Computed values

Calculations on AlP (100)/ZnO (11-20) with r²SCAN+rVV10 yield a work of separation of 2.88 J/m², a shortest distance across of 1.79 Å and an interface dipole of 1.72 eV.

Calculations on MgSiN2 (010)/GaF3 (01-12) with r²SCAN+rVV10 yield a work of separation of 2.11 J/m², a shortest distance across of 1.73 Å and an interface dipole of -2.60 eV.

Calculations on the amorphous In2Si2O7–GaN interface with r²SCAN with hybrid band edges (remark: a learned potential made the glass) yield a hole barrier of 1.646 eV.

Calculations on Sn (100) on a Ta2B (101) substrate with r²SCAN+rVV10 yield a work of separation of 3.02 J/m², a work of adhesion (at most twice the metal's surface energy) of 1.19 J/m², a contact angle of 0 degrees and a spacing of 1.94 Å.

Calculations on a stack of two NbSe2Br2 monolayers with r²SCAN+rVV10 yield a normal stiffness of 42.3 GPa/nm, a shear stiffness of 11.7 GPa/nm and a gap between the layers' outermost nuclei of 2.332 Å.

Calculations on the amorphous Mg0.7Si0.3O0.95N0.24–GaN interface with r²SCAN with hybrid band edges (remark: a learned potential made the glass) yield a hole barrier of 0.309 eV.

With r²SCAN with HSE06 band edges, we obtain for crystalline Mo3TaN4 on amorphous HfSiO4 (remark: a learned potential made the glass; doubtful) a hole barrier of 4.933 eV.

Calculations on Ca(111) on TiB(210) (FeB structure) with r²SCAN+rVV10 yield a work of separation of 2.07 J/m², a work of adhesion (at most twice the metal's surface energy) of 1.12 J/m², a contact angle of 0 degrees and a spacing of 2.26 Å.

With r²SCAN+rVV10, we obtain for cubic HfO2 (111)/Y3TaO7 (110) a work of separation of 3.42 J/m², a shortest distance across of 2.02 Å and an interface dipole of 0.60 eV.

With DFT (r2SCAN), we obtain for the RhSi/Si (110) interface, with segregated C an interface energy of 1.28 J/m².

Calculations on a Lu3Mg/amorphous SiO2 stack with r²SCAN with HSE06 band edges (remark: a learned potential made the glass; doubtful) yield a hole barrier of 5.916 eV.

With r²SCAN+rVV10, we obtain for P63/mmc Hf(0001) on Pmc21 InGaN2(010) [wurtzite (10-10)] a shortest distance across of 2.03 Å and an interface dipole of 0.18 eV.

Calculations on TaSi2 (10-11)/WC (10-10) with r²SCAN+rVV10 yield a work of separation of 4.09 J/m², a shortest distance across of 1.89 Å and a contact potential of -0.84 eV.

With r²SCAN+rVV10, we obtain for hexagonal CdSe (10-10)/SrV2O6 (100) a work of separation of 0.20 J/m², a shortest distance across of 2.58 Å and an interface dipole of -0.43 eV.

Calculations on a WTeS/WSSe heterobilayer with r²SCAN+rVV10 yield a binding energy of 18.00 meV/Å², a spacing of 3.454 Å and an interface dipole of 0.077 eV.

Calculations on amorphous B0.5Hf0.5O1.07N0.46 on GaN with dielectric-dependent PBE0 (remark: a learned potential made the glass) yield a calculated insulator gap of 5.347 eV.